Compound	System	Method	Remark	Result
gas-phase reaction B2H6 → 2 BH3	-	r²SCAN-D4//PBE0-D3(BJ)	not checked against measurements	dissociation enthalpy at 298 K 186.9 kJ/mol
gas-phase reaction [Mo(NMe2)4]2 → 2 Mo(NMe2)4	-	ωB97M-V//PBE0-D3(BJ)	not checked against measurements; the dimer is a loose pair	dissociation enthalpy at 298 K 21.9 kJ/mol; Gibbs energy of reaction at 298 K and 1 bar -26 kJ/mol; Gibbs energy of reaction at 500 K and 1 bar -62 kJ/mol; Gibbs energy of reaction at 700 K and 1 bar -98 kJ/mol
gas-phase reaction [In(iPr)3]2 → 2 In(iPr)3	-	r²SCAN-D4//PBE0-D3(BJ)	the dimer is a loose pair	dissociation enthalpy at 298 K 46.6 kJ/mol
gas-phase reaction [InMe2(NEtMe)]2 → 2 InMe2(NEtMe)	-	ωB97M(2)//PBE0-D3(BJ)	not checked against measurements	dissociation enthalpy at 298 K 210.9 kJ/mol
gas-phase reaction [ZnEt2]2 → 2 ZnEt2	-	CCSD(T)//PBE0-D3(BJ)	not checked against measurements; the dimer is a loose pair	dissociation enthalpy at 298 K 30.6 kJ/mol
gas-phase reaction [W(NMe2)5]2 → 2 W(NMe2)5	-	ωB97M-V//PBE0-D3(BJ)	not checked against measurements; spin-contaminated; a ground state's spin is unsure; the dimer is a loose pair	dissociation enthalpy at 298 K 34.3 kJ/mol; Gibbs energy of reaction at 298 K and 1 bar -26 kJ/mol; Gibbs energy of reaction at 500 K and 1 bar -71 kJ/mol; Gibbs energy of reaction at 700 K and 1 bar -115 kJ/mol
gas-phase reaction [La(NHtBu)3]2 → 2 La(NHtBu)3	-	PBE0-D3(BJ)	not checked against measurements	dissociation enthalpy at 298 K 212.8 kJ/mol; reaction entropy at 298 K and 1 bar 198 J/(mol K)
gas-phase reaction [Li(NEt2)]2 → 2 Li(NEt2)	-	ωB97M(2)//PBE0-D3(BJ)	not checked against measurements	dissociation enthalpy at 298 K 210.9 kJ/mol
the gas-phase reaction [Al(SiMe3)3]2 → 2 Al(SiMe3)3	-	r²SCAN-D4//PBE0-D3(BJ)	not checked against measurements	dissociation enthalpy at 298 K 139.9 kJ/mol
gas-phase reaction [TiI4]2 → 2 TiI4	-	r²SCAN-D4//PBE0-D3(BJ)	not checked against measurements; the dimer is a loose pair	dissociation enthalpy at 298 K 11.9 kJ/mol
gas-phase reaction Ti2Cl8 → 2 TiCl4	-	rev-vdW-DF2//PBE0-D3(BJ)	not checked against measurements	dissociation enthalpy at 298 K 5.2 kJ/mol
gas-phase reaction Cu2(Me-amd)2 → 2 Cu(Me-amd)	Me-amd: N,N'-dimethylacetamidinate	r²SCAN+rVV10//PBE0-D3(BJ)	not checked against measurements	dissociation enthalpy at 298 K 467.4 kJ/mol
the gas-phase reaction [BeF2]2 → 2 BeF2	-	PBE0-D3(BJ)	not checked against measurements	dissociation enthalpy at 298 K 150.2 kJ/mol; reaction entropy at 298 K and 1 bar 141 J/(mol K)
gas-phase reaction [MgI2]2 → 2 MgI2	-	ωB97M(2)//PBE0-D3(BJ)	not checked against measurements	dissociation enthalpy at 298 K 137.6 kJ/mol
gas-phase reaction [GaMe2(OtBu)]2 → 2 GaMe2(OtBu)	-	ωB97M(2)//PBE0-D3(BJ)	not checked against measurements	dissociation enthalpy at 298 K 200.7 kJ/mol
the gas-phase reaction [Sr(acac)2]2 → 2 Sr(acac)2	acac: acetylacetonato	PBE0-D3(BJ)	not checked against measurements	dissociation enthalpy at 298 K 168.0 kJ/mol; reaction entropy at 298 K and 1 bar 183 J/(mol K)